Calculated properties

[RPBE ΔSCF on r²SCAN+rVV10 geometries] bare Rh(111), surface Rh atom (bonded to 9 Rh, and to N of the adsorbate; 0.2 Å above the adsorbate-free surface's top heavy atom) beside intact adsorbed SiMe3(NMe2), coverage 1.01 per nm² (remark: its lab check passed, but had no case like this): BE(Rh 3d5/2) relative to the Fermi edge with single-line experimental calibration = 306.99 eV, rhodium 3d5/2 core-electron binding energy shift (ΔCEBE) from the same level in the substrate = -0.23 eV